Calculated properties

At the HSE06-D3(BJ)//r2SCAN+rVV10 level, the etch step *AlF + *O + HF(g) + H2O(g) → *AlF-F + *O-H + H2O(g) (HF splitting its H-F bond over AlF and O, with H2O as the proton's relay) on non-crystalline Al2O3 bearing 7.2 fluorine atoms per nm² (one Al at the site, coordinated before reaction to one F (1.78 Å) and four O (1.80, 1.88, 1.88, 1.88 Å), cell area 1.11 nm²) (remark: not checked against measurements; a barrierless path may exist; a higher saddle may lie on the way; a lower path may exist; a surface atom is also pulled from its site; one patch of a glass that a learned potential made; one site of one small amorphous model; the saddle covers only a later part of the step; the saddle covers only part of the step; the surface is metastable, as it has a lower form) shows an energy barrier for the back reaction from the adsorbed product complex of 0.03 eV.
According to HSE, Ca on Mo's site in 2H-MoTe2 [P63/mmc] has a nearest-neighbour distance dNN of Ca (neighbour: Te), charge 0 of 2.91 angstrom, an off-center displacement of Ca (charge state 0) of 0.02 angstrom, a nearest-neighbour distance dNN of Ca (neighbour: Te), charge -1 of 2.92 angstrom, an off-center displacement of Ca (charge state -1) of 0.01 angstrom, a nearest-neighbour distance dNN of Ca (neighbour: Te), charge -2 of 2.92 angstrom and an off-center displacement of Ca (charge state -2) of 0.05 angstrom.
According to PBEsol with a finer k-mesh on r2SCAN+rVV10 geometries, a short-circuited TaN(111)/Hf0.5Zr0.5O2(001)/TaN(111) capacitor with a polar Pca2_1 film and Ta-terminated electrodes (8 cation planes thick, ordered alloy, rock-salt TaN strained to fit the film, abrupt single-domain model, polarization counted from cubic fluorite, with 1 O added for each outermost cation at its top interface, polarized away from the top interface) (remark: not checked against measurements; an electrode reconstructed in the reference capacitor; includes any change in the interface's reconstruction) has an oxidation energy of the stoichiometric interface (relative to O2 at 0 K, uncorrected) of -4.78 eV per O added.
At the HSE06-D3(BJ)//r2SCAN+rVV10 with a ωB97M-V cluster correction level, the etch step (*CH2)(*O)2SiF + H(g) → (*CH2)(*O)SiHF + *O• (H• breaking the Si-O back bond, from the Si side; CH2 in place of one of the site's O neighbours) on hydroxylated (101) face of α-cristobalite (SiO2) bearing 4.9 Q³ silanols per nm² (A_cell = 1.63 nm²) (remark: not checked against measurements) shows an adsorption energy of the pre-reaction complex (negative if exothermic) of -0.01 eV and a reaction energy from separated reactants to product of 2.08 eV.
According to PBEsol on rescaled r2SCAN geometries, Cl at a vacancy trap site in hexagonal Ti [P6_3/mmc] (chlorine with 5 Ti in its first coordination shell) (remark: not checked against measurements) has a vacancy trapping energy of interstitial chlorine neglecting zero-point energy (positive when trapping is favorable) of 1.07 eV and a Cl–vacancy binding energy (relative to interstitial Cl, positive for attraction, with r2SCAN ZPE correction) of 1.08 eV.
According to r2SCAN-D4//ωB97X-D3(BJ), the product complex of the gas-phase protolysis Nb(CH3O)5 + HCl → Nb(CH3O)4Cl + CH3OH (singlet) (remark: not checked against measurements) has a 298 K enthalpy referenced to the isolated reactants of -97.5 kJ/mol.
At the HSE06 on r2SCAN+rVV10 geometries level, B1-phase AlN with Sr occupying 8.33% and Sn occupying 8.33% of cation sites (fully relaxed Al40Sr4Sn4N48 supercell, one special quasi-random structure) (remark: this method missed its lab check) shows a calculated VBM–CBM gap (counting any defect levels) of 4.4 eV.
According to optB88-vdW//rev-vdW-DF2, the reaction Ti(N(CH3)2)3(Cp)* → Ti(N(CH3)2)3* + (Cp)* on Si-terminated C54-TiSi2(111) precovered with 13.2 H per nm² (slab cell with a surface area of 1.82 nm²) (remark: the same calculation in rev-vdW-DF2 missed its lab check on clean surfaces' barriers; the surface itself rearranges; counts from the reactant's rearranged layer; the top may be too high, as its layer is in a higher form than the reactant's; the search may have missed a lower arrangement of the layer; may include a further rebuilding of the surface) has a transition-state energy relative to the gas-phase reactant of 0.80 eV.
At the r2SCAN+rVV10 level, the reaction Ga-O + CH3OH → Ga-OCH3 + H-O of one molecule with one Ga-O bond in non-crystalline InGaZnO4 (for one 1.84 Å Ga–O bond chosen for its low-energy transition state, attacked Ga coordinated by 4 O, leaving O by 3 Ga, Ga–O–Ga angles 114° and 152° to that bond) (remark: this method missed its lab check on reaction energies; a learned potential made the glass; other bonds change too; the search is unsure in glasses with a metal; the attacked bond doesn't fully break) shows a reaction Gibbs energy at 25 °C and 1 bar partial pressure of each gas of 1.16 eV, a reaction Gibbs energy at 400 °C and 1 bar partial pressure of each gas of 1.92 eV and a reaction Gibbs energy at 900 °C and 1 bar partial pressure of each gas of 2.90 eV.
According to ωB97M-V/C-PCM//B3LYP-D4, water-induced Si–C bond rupture in a low-κ organosilicate modeled as a Si(OH)3-CH3 cluster in aqueous solution (1 further explicit water, in pure water, direct path with no adduct) (remark: this method missed its lab check) has a free energy of the pre-reaction complex with respect to the isolated reactants at 25 °C of 12.2 kJ/mol, a ΔG(TS) relative to separated reactants (Si–O formation, Si–C scission, H transfer, 25 °C) of 207.0 kJ/mol and a product-complex free energy at 25 °C, referenced to the free reactants of -73.6 kJ/mol.
According to optB88-vdW//rev-vdW-DF2, the elementary step Al(CH3CH(CH2)CH3)3Br(ads) → Al(CH3CH(CH2)CH3)2Br(ads) + CH3CH(CH2)CH3(ads) on ZrAl3(110) (D0₂₃ structure, Al termination) (remark: the same calculation in rev-vdW-DF2 missed its lab check; only an estimate, as no saddle converged) has an activation energy from the adsorbed reactant of 0.30 eV.
According to BEEF-vdW on rescaled rev-vdW-DF2 geometries, interstitial N in the subsurface of Al/Ni-terminated NiAl(110) (least strongly bound atom of the N adlayer (10.0 nm⁻², 7 per cell), lowest-energy site at a depth of 2.15 to 4.3 Å, other adatoms remaining on the surface) (remark: the same calculation in rev-vdW-DF2 missed its lab check on pure metals; the layer reconstructs the surface, and other reconstructions may be lower; reference state: metastable, as a structure with a displaced host atom lies over 1 eV lower) has an energy referenced to nitrogen adsorbed on the surface of 1.19 eV.
According to HSE, C on Si's site with added H near the interface of nitrided SiO2 on the polar faces of 4H-SiC (Si-face 4H-SiC(0001)/nitrided SiO2 interface 1, 3.2 Å on the 4H-SiC side) (remark: one site in one model; shallow levels aren't counted; the passivant doesn't stay bonded at the defect) has an equilibrium charge state for EF = E_VBM of 4H-SiC of 1 e and a lowest-formation-energy charge state at the 4H-SiC conduction band minimum of -1 e.
According to BEEF-vdW on rev-vdW-DF2 geometries, an ordered monolayer of the phosphonic acid C4H11O3P (R-PO(OH)2 → RPO3* + H2, R = butyl) on bare Rh(111) (3.22 molecules per nm², 1 per cell) (remark: this kind of calculation missed its lab check; such changes were mostly too negative) has a work function shift ΔΦ on coating of -0.51 eV.
According to transition-state theory on rev-vdW-DF2//r2SCAN+rVV10, the etch step CH3F(g) → CH3 (on 1 Zr) + F (on 1 Zr) (CH3F breaking its C-F bond) on bare ZrN(100) (1.36 nm² cell) (remark: not checked against measurements) has a lg(r/s⁻¹) per free surface site at 25 °C, starting from the gas at a pressure of 1 Torr of 4.3, a lg(r/s⁻¹) per free surface site at 250 °C, starting from the gas at a pressure of 1 Torr of 3.8, a lg(r/s⁻¹) per free surface site at 600 °C, starting from the gas at a pressure of 1 Torr of 3.8, a log10 k (k in s⁻¹) at 25 °C, starting from the adsorbed state of 7.8, a log10 k (k in s⁻¹) at 250 °C, starting from the adsorbed state of 10.2 and a log10 k (k in s⁻¹) at 600 °C, starting from the adsorbed state of 11.5.
According to r²SCAN, an extra Sb atom in phosphosilicate glass with one P to eight Si (charge state 0, averaged over the lowest-energy site in each cell) (remark: this method missed its lab check; the glass is a bond-switching model) has a d_min(Sb–X), X = any neighbouring atom of 2.42 angstrom.
At the HSE level, the tellurium–tin complex (Te_Si–Sn_Si) in diamond cubic Si (charge +1, spin 1/2, about C3v symmetry, nucleus: Si with 4 Si at 2.35 to 2.36 Å, 4.47 Å from the atom with the most spin, mean of 3 alike) (remark: probably depends on the cell's size; the isotropic part lacks core polarization) shows a ²⁹Si isotropic hyperfine coupling constant of -17.1 MHz and a ²⁹Si anisotropic HFCC A_aniso (A∥ = A_iso + 2A_aniso) of 0.10 MHz.
According to r2SCAN on r2SCAN+rVV10 geometries, intact adsorbed Br2 on hydroxylated monoclinic HfO2(-111), with 2.3 terminal OH and 2.3 bridging OH per nm² (coverage 0.76 per nm²) has an E_vac(with adsorbate) − E_vac(without adsorbate) of 0.26 eV.
At the HSE level, W on Ga's site in beta-Ga2O3 [C2/m] (charge 0, spin 3/2, on the Ga site with 6 O at a mean 2.00 Å, about Cs symmetry, nucleus: Ga with 4 O at 1.83 to 1.86 Å, 3.36 Å from the atom with the most spin, mean of 2 alike) shows a ⁶⁹Ga quadrupolar coupling constant CQ of 14.6 MHz, an asymmetry parameter of the electric-field-gradient (EFG) tensor of 0.82, a spin density integrated over the atom's Voronoi cell of 0.006 electrons, a s-projected spin magnetization within the atom's PAW sphere of 0.004 electrons, a Np↑ − Np↓ in the atom's PAW sphere of 0.003 electrons and a Nd↑ − Nd↓ in the atom's PAW sphere of 0.001 electrons.
According to r2SCAN+rVV10 on r2SCAN geometries, a-SiOₓ with x = 1.5 and one extra Y atom (charge state +3, EF at midgap, averaged over the lowest-energy site of each cell) (remark: not checked against measurements; the glass is a bond-switching model; the glass settled further in some cells) has an incorporation energy with respect to bulk Y of 2.40 eV and a formation energy with μ_Y set to the energy of an isolated Y atom of -1.94 eV.
According to HSE06 ΔSCF, an O atom (bonded to 2 Si at 1.70 to 1.73 Å and 1 Zr at 2.27 Å; 3.7 Å from the defect's centre; 0.1 Å into the amorphous Hf0.5Zr0.5O2 from the interface) at an O vacancy (charge +2; 3.1 Å into the amorphous SiO2 from the interface) in a stack of Hf0.5Zr0.5O2 on SiO2 (both amorphous) (remark: atoms' shifts narrowly missed their lab check; one small model of the interface; includes a wider rearrangement of the stack) has an O 1s core-level shift with respect to the mean binding energy in the interior of a-Hf0.5Zr0.5O2 without the defect of 2.71 eV.
According to DFT-LDA, polar orthorhombic (Pca21) HfO2 with Y on 6.25% of the cation sites and Mo on 3.12% of the cation sites (fully relaxed Hf29Y2MoO64 supercell, one special quasi-random structure) (remark: not checked against measurements) has a mean electronic dielectric constant of 5.29.
According to r2SCAN+rVV10, a single niobium adatom on a bare MgO(100) surface (remark: this method missed its lab check on barriers) has a ΔE_hop, easy direction of 0.552 eV.
According to r2SCAN with semicore states, an In atom (bonded to 6 O at 2.12 to 2.49 Å) (the higher in coupling of 2 such) in amorphous mixed oxide of indium, gallium and zinc in the atomic proportions 3:2:1 (quenched structure 3, no defects) (remark: such values missed their lab check, which had only other elements; a learned potential made the glass; the sign means little, as η is near 1) has a C_Q(¹¹⁵In) of 252 MHz.